{"compound": "hexagonal Hf6NiSb2", "space_group": "No. 189", "method": "HSE06", "computed energy band gap [eV]": 0.0}
{"compound": "orthorhombic Mo2SiGe", "space_group": "No. 65", "method": "PBEsol", "B_0 [GPa]": 200}
{"compound": "rhombohedral KNa2BiBr6", "space_group": "No. 146", "method": "PBEsol+D3(BJ)", "remark": "doubtful: it includes the strain energy of another functional's geometry", "formation enthalpy [eV per atom]": -1.5}
{"compound": "tetragonal SrGaP", "space_group": "No. 129", "method": "MACE-MPA-0 (machine-learned potential)", "mean atomic volume [A^3/atom]": 27}
{"compound": "CsLuO2", "space_group": "P63/mmc", "method": "rMS-RPBEl", "hole effective mass (harmonic mean over directions) [m_e]": 1.284}
{"compound": "tetragonal Ag2HgSnS4", "space_group": "No. 121", "system": "uniaxial strain ε = +0.5% along [001]", "experiment": "unstrained Ag2HgSnS4 (wurtzite-stannite, Pmn21): band gap 1.32 eV", "method": "HSE06", "computed minimum direct band gap [eV]": 1.016, "strain energy [meV/atom]": 0.058, "uniaxial stress (tension positive) [GPa]": 0.151}
{"compound": "half-Heusler TaCoSn", "method": "LDA", "B_0 [GPa]": 194}
{"compound": "Ga2AlP2Sb", "space_group": "P3m1", "system": "at 6 GPa", "method": "r²SCAN", "dilatation ΔV/V [%]": -6.737}
{"compound": "rhombohedral VAlO3", "space_group": "No. 148", "method": "MS-B86bl", "net magnetic moment μ [Bohr magnetons per atom]": 0.4}
{"compound": "cubic GaO", "space_group": "No. 216", "method": "SCAN", "computed energy band gap [eV]": 0.0}
{"compound": "orthorhombic TlCu2NbS4", "space_group": "No. 40", "method": "r²SCAN+SOC", "mean atomic volume [A^3/atom]": 23}
{"compound": "tetragonal Zr3SiO8", "space_group": "No. 121", "method": "r²SCAN+D3(BJ)", "relative permittivity ε_r (electronic contribution, averaged over directions)": 4.617, "polarization-averaged long-wavelength refractive index": 2.149, "double refraction (n_e − n_o)": -0.069}
{"compound": "tetragonal LuZrTi2P2", "space_group": "No. 107", "system": "biaxially strained by +0.75% in the (001) plane", "method": "MACE-MPA-0 (machine-learned potential)", "mean atomic volume [A^3/atom]": 17}
{"compound": "MgCaO2", "space_group": "Pmmn", "method": "mBJ", "computed minimum direct band gap [eV]": 6.032}
{"compound": "rhombohedral Al5N4Sb", "space_group": "No. 160", "method": "r²SCAN+D3(BJ)", "mean atomic volume [A^3/atom]": 13}
{"compound": "MgBe2As2", "space_group": "P-3m1", "method": "WC", "remark": "doubtful: it includes the strain energy of another functional's geometry", "formation enthalpy [eV per atom]": -0.4}
{"compound": "orthorhombic Ti6HfNb2In3", "space_group": "No. 65", "system": "biaxially strained by -2.4% in the (001) plane", "method": "r²SCAN", "maximum first-shell bond length around titanium [Å]": 3.662, "strain along the (001) plane normal [%]": 3.208}
{"compound": "monoclinic BiRhBr6", "space_group": "No. 5", "method": "LDA", "mean atomic volume [A^3/atom]": 28}
{"compound": "LaPtSbO6", "space_group": "P312", "system": "+1.6% biaxial strain in the (0001) plane", "method": "HSE12", "computed energy band gap [eV]": 4.5}
{"compound": "tetragonal SrMg2InSn", "space_group": "No. 107", "method": "PBEsol", "resistivity–mean free path product in the basal plane [10⁻¹⁶ Ω m²]": 19.94, "ρλ product along [001] [10⁻¹⁶ Ω m²]": 48.56, "Poisson's ratio ν_H in the Hill approximation": 0.224, "polycrystalline longitudinal sound velocity [km s⁻¹]": 4.157, "polycrystalline shear wave velocity [km s⁻¹]": 2.479, "θ_D^el [K]": 271.4}
{"compound": "monoclinic ZnGa2Te2Se2", "space_group": "No. 5", "method": "N12", "mean atomic volume [A^3/atom]": 27}
{"compound": "monoclinic Sr3CaSiGeO8", "space_group": "No. 5", "method": "r²SCAN", "max. Γ phonon freq. (computed cell) [cm^-1]": 888.4, "ΔE_mix vs. F222 Sr4SiGeO8 and F222 Ca4SiGeO8 [meV/atom]": 9.081}
{"compound": "IrBiSe", "space_group": "P213", "method": "r²SCAN", "remark": "without LO-TO splitting", "highest optical phonon frequency at Γ [cm^-1]": 213}
{"compound": "trigonal BaSr2Bi2", "space_group": "No. 164", "method": "PBEsol", "remark": "doubtful: two programs disagree under PBEsol", "m_e* [m_e]": 0.10}